Sr2Ag (space group C2/m) by DFT (r2SCAN) -> mean Sr Bader volume 36.2 Å³, mean Ag Bader volume 49.5 Å³